First-principles data

We ran r2SCAN+D3(BJ)-ATM on the (100) surface of PdZr2Ge2 in P4/mbm (9.9 Å thin film) and found that its N(E) within ~0.2 eV of EF is 0.649 states/eV per atom.

We ran r2SCAN-L on GaSr2SbP in P2_1/m (remark: doubtful: it includes the strain energy of another functional's geometry) and found that its E_form is -0.92 eV atom⁻¹.

We ran HSE on the point defect v_O× (site 1 of 4) in WHf3O8 in P2 (24-atom supercell, referenced to the pure elements) (remark: doubtful: it includes the strain energy of another functional's geometry) and found that its defect formation enthalpy ΔHf is 5.33 eV.

When the (100) surface of Al2Ga2Ca in P4/nmm (8.6 Å thin film) is calculated with HSE, the electron work function is 3.92 eV.

When the point defect Cd_Sn (6-fold site) in Sn2Ca in R-3m (1 out of 16) is calculated with GGA-PBEsol, the N(E) within ~0.4 eV of EF is 0.196 states/eV per atom.

We ran r²SCAN on the (11-20) surface of Nb3TiCN3 in R3m (4.6 Å thin film) and found that its electron work function is 3.75 eV.

When the (10-10) surface of Ca3Mg3In2 in P-62m (6.9 Å film) is calculated with TM (remark: doubtful), the N(E) within ~0.2 eV of EF is 0.809 states/eV per atom.

When the (11-20) surface of AlGa4As4Sb in R3m (6.1 Å thin film) is calculated with r²SCAN, the valence band maximum below the vacuum level is 5.24 eV.